Compound  Space group  Case  Functional  Frequency below which heat is carried (50%) [cm-1]  Frequency below which heat is carried (90%) [cm-1]
Sr6ScCr(BO3)6  R-3  calculated at 300 K  r²SCAN+U  59  164
CaPtGeO6  P-31c  calculated at 600 K  DFT (r2SCAN)  81  147
BaAgScTe3  P21/m  calculated at 300 K  r²SCAN+rVV10  27  97
Ba2MgBiAs  Cmc21  calculated at 600 K  r²SCAN+rVV10  32  79
SrGa2P2  R-3m  at 300 K  DFT (r2SCAN)  76  134
hexagonal nickel(II) selenide  -  calculated at 300 K  DFT (r2SCAN)  99  163
W5Si3  I4/mcm  at 600 K  DFT (r2SCAN)  74  176
Cd2BeO3  Cmc21  calculated at 300 K  DFT (r2SCAN)  47  140